At the r2SCAN+rVV10 level, an electron trapped by its own lattice distortion in ordered Hf0.75Zr0.25S2 (space group R-3m, rhombohedral) (remark: no self-trapped carrier was found) shows a self-trapping energy E_ST of 0.00 eV.

At the r2SCAN meta-GGA level, a self-trapped hole (STH) in magnesium niobium oxide (Mg4Nb2O9) (space group P-3c1, trigonal) shows a self-trapping energy E_ST of 0.83 eV, a height of the level above the top of the valence band of 2.19 eV, a distortion energy E_dist of 1.36 eV and a migration barrier of 0.27 eV.

According to r2SCAN meta-GGA, an electron trapped by its own lattice distortion in ordered Mg0.5Hg0.5S (space group P3m1, trigonal) (remark: no self-trapped carrier was found) has a self-trapping energy E_ST of 0.00 eV.

According to r2SCAN meta-GGA, a self-trapped hole (STH) in sodium hafnium fluoride (Na5Hf2F13) (space group C2/m, monoclinic) has a self-trapping energy E_ST of 1.98 eV, a height of the level above the top of the valence band of 4.98 eV and a distortion energy E_dist of 3.00 eV.

According to r2SCAN+rVV10, an electron trapped by its own lattice distortion in indium formate (C3H3InO6) (space group P63, hexagonal) has a self-trapping energy E_ST of 1.42 eV, a level depth from the CBM (E_CBM − E) of 3.51 eV and a distortion energy E_dist of 2.09 eV.

According to r2SCAN meta-GGA, a self-trapped hole (STH) in PTO (PbTiO3) (space group C2/c, monoclinic) has a self-trapping energy E_ST of 0.37 eV, a height of the level above the top of the valence band of 1.21 eV and a distortion energy E_dist of 0.84 eV.

According to r2SCAN+rVV10, a self-trapped electron in La3Cu3Bi4 (space group I-43d) (remark: no self-trapped carrier was found) has a self-trapping energy E_ST of 0.00 eV.

At the r2SCAN+rVV10 level, a self-trapped hole (STH) in chalcopyrite copper indium telluride (remark: no self-trapped carrier was found) shows a self-trapping energy E_ST of 0.00 eV.

According to r2SCAN meta-GGA, a self-trapped hole in Sn3GeO8 (space group Immm) has a self-trapping energy E_ST of 0.24 eV, a height of the level above the top of the valence band of 1.23 eV, a distortion energy E_dist of 0.99 eV and a migration barrier of 0.24 eV.

According to r2SCAN meta-GGA, a self-trapped electron in half-Heusler ZrNiSn (space group F-43m) (remark: no self-trapped carrier was found) has a self-trapping energy E_ST of 0.00 eV.

At the r2SCAN meta-GGA level, a self-trapped electron in Ag4P2S7 (space group C2/c) shows a self-trapping energy E_ST of 0.54 eV, a level depth from the CBM (E_CBM − E) of 1.55 eV and a distortion energy E_dist of 1.01 eV.

According to r2SCAN+rVV10, an electron trapped by its own lattice distortion in potassium telluride (K2Te) (space group Fm-3m, cubic) (remark: no self-trapped carrier was found) has a self-trapping energy E_ST of 0.00 eV.

At the r2SCAN meta-GGA level, an electron trapped by its own lattice distortion in KH3Se2O8 (space group P21/c, monoclinic) shows a self-trapping energy E_ST of 2.19 eV, a level depth from the CBM (E_CBM − E) of 4.57 eV, a distortion energy E_dist of 2.38 eV and a migration barrier of 1.43 eV.

At the r2SCAN meta-GGA level, a self-trapped hole (STH) in scheelite-type calcium tungsten oxide shows a self-trapping energy E_ST of 0.45 eV, a height of the level above the top of the valence band of 1.65 eV and a distortion energy E_dist of 1.20 eV.

At the r2SCAN+rVV10 level, a self-trapped hole in Tl3VSe4 (space group I-43m) (remark: no self-trapped carrier was found) shows a self-trapping energy E_ST of 0.00 eV.

At the r2SCAN meta-GGA level, an electron trapped by its own lattice distortion in copper gold indium sulfide (CuAuIn2S4) (space group Fmm2, orthorhombic) (remark: no self-trapped carrier was found) shows a self-trapping energy E_ST of 0.00 eV.